First-principles data

Crystal, Symmetry, Case, Functional, Remark, Result, lab value
TaSnSeS3, -, sheet, WC, -, vacuum work function 5.39 eV, -
B20 CoSi, -, "(001)-oriented surface, film thickness 6.7 Å", DFT (LDA), -, calculated bandgap 0.00 eV, -
Zr2CoP, "P21/m, No. 11", -, DFT-PBE, -, DOS within ~0.2 eV of E_F 0.836 states/eV per atom, -
InGa3Al2N6, "P3m1, No. 156", "cadmium dopant on an aluminum site (CdAl) (site 2 of 2), 1 out of 6", DFT (LDA), -, calculated widest band gap in the vicinity of the Fermi level 1.448 eV; calculated occupied-unoccupied gap 0.000 eV, -
epsilon-Ti2N, -, "(100)-oriented surface, film thickness 9.9 Å", PET-OMat-S (machine-learned potential), -, γ_surf 2.52 J/m², -
ordered GaAs0.5Sb0.5, "P3m1, No. 156", "silicon dopant on an antimony site (SiSb), 1 out of 9", PBE+D3(BJ), doubtful: it includes the strain energy of another functional's geometry, ΔE_sub 0.52 eV, -
LiAg3, "I4/mmm, No. 139", "(100)-oriented surface, film thickness 7.9 Å", MACE-MPA-0 (machine-learned potential), -, γ_surf 0.74 J/m², -
rock-salt AgCl, "Fm-3m, No. 225", "(001)-oriented surface, film thickness 14.0 Å", PBE0@PBE, -, ionization energy 7.10 eV, AgCl (Fm-3m): ionisation energy 6 eV (photoemission threshold)
MgY2C2, "P-6m2, No. 187", -, DFT-PBEsol, doubtful, DOS within ~0.2 eV of E_F 0.124 states/eV per atom, -
KAgGeF6, "F-43m, No. 216", "neutral germanium vacancy (VGe), 36-atom cell, μ_i = μ_i(pure element)", MACE-MPA-0 (machine-learned potential), -, energy of formation 9.63 eV, -
TaSi2, -, "(0001) film, t ≈ 9 Å, outermost Ta atoms replaced with Mo", DFT-PBE, -, DOS within ~0.2 eV of E_F 0.631 states/eV per atom, -
Bi3SbTe6, "Pm, No. 6", "sheet, 1 layer thick", r²SCAN+D3(BJ), -, electron affinity (EA) 4.18 eV, -
SiC, "I-4m2, No. 119", "neutral silicon vacancy (VSi), +1% biaxial strain in the (001) plane, 32-atom supercell", SCAN, -, calculated occupied-unoccupied gap 0.000 eV, -
Mg3ZnSe4, P-43m, -, mBJ, -, direction-averaged hole mass m_h (harmonic mean) 0.635 m₀, -
RuCu2Al6, P-3m1, "Mn substituting for Cu, 1 in 8", revTPSS, -, DOS within ~0.4 eV of E_F 0.423 states/eV per atom; spin polarization around the Fermi energy -1.22 %; net spin magnetic moment per cell 2.46 Bohr magnetons; largest local magnetic moment (spin contribution) 2.305 Bohr magnetons, -
NiPt, -, "(110) film, slab thickness ca. 12 Å, Miller indices {100} in the underlying cubic lattice, Si substitution at the outermost Pt positions", DFT-PBE, -, net spin moment 0.17 μ_B/atom, -